Simulation summary

Be2Cd4ZnHgSe8 in Cm, monoclinic | PET-OMAD-S (machine-learned potential) | cell volume per atom 24 A^3/atom